Computed values

1. MnRhCoAl (P-42m): LDA density of states within about 0.4 eV of the Fermi level 0.592 states/eV per atom, spin polarisation near the Fermi level 64.34 %, largest spin moment on one atom 2.912 μB, energy relative to the F-43m order 25.59 meV/atom
2. Ta4ReSe10 (Cm): BEEF-vdW density of states within about 0.4 eV of the Fermi level 0.452 states/eV per atom